formula, method, Mg height above the topmost atoms of the clean surface [Å], Δr(Mg) relative to the lattice site [Å], nearest Mg–Mo separation [Å], AIM atomic charge q_Mg [e], maximum relaxation distance of any host atom [Å]
substitutional Mg at a site 5.2 Å below the Mo(111) surface, rev-vdW-DF2, -5.12, 0.08, 2.72, 1.47, 0.07